First-principles data

Task: estimate the r2SCAN+rVV10 result for a Ba$_{2}$Pa$_{2}$O$_{7}$(311) slab (space group Fd$\bar{3}$m, No. 227) (remark: may be polar).
Answer: specific surface energy 1.63 J/m^2